{"compound": "SiO₂/Si(111) interface", "system": "Si dangling bond (backed by three Si, a centre of the Pb family) near the interface, at a depth of 0.9 Å in the Si from interface 2", "method": "DFT-r2SCAN", "remark": "one site in one model; shallow levels aren't counted", "charge state of lowest formation energy with E_F at the silicon valence band edge [e]": 0.00, "stable charge state with the Fermi level at the conduction band minimum of Si [e]": -1}